Computed values

According to r2SCAN+rVV10, GaB5N6 (space group #189) has a bulk modulus K of 139 GPa.

At the EAM (force field) level, CoAgAl2 (space group #119) (remark: doubtful: it relaxed to a cell whose proportions differ from the given one's by over 8%) shows a bulk modulus K of 128 GPa.

At the MACE-MPA-0 (machine-learned potential) level, Rh3GeBi2 (space group #36) shows a bulk modulus K of 103 GPa.

According to DFT-PBEsol, In3Al2N4As (space group R3m) has a bulk modulus K of 123 GPa.

According to DFT-PBEsol, CoGaGe (space group #62) has a bulk modulus K of 118 GPa.

At the PET-MAD-S 1.6 (machine-learned potential) level, Hg4PoTe3 (space group #221) shows a bulk modulus K of 51 GPa.

According to DFT-PBEsol, HfZrSi4C6 (space group Cm) has a bulk modulus K of 189 GPa.

According to MACE-MPA-0 (machine-learned potential), Ti2CrIr (space group P4/mmm) has a bulk modulus K of 207 GPa.

At the SevenNet-l3i5 (machine-learned potential) level, Zr4TaNb4V3N4 (space group I4mm) shows a bulk modulus K of 184 GPa.

At the DFT-PBEsol level, HfTi2O (space group #65) shows a bulk modulus K of 162 GPa.

At the MACE-MPA-0 (machine-learned potential) level, InBiSe2 (space group Cm) shows a bulk modulus K of 30 GPa.

According to MACE-MPA-0 (machine-learned potential), Sc4CrCuC4 (space group Cm) has a bulk modulus K of 120 GPa.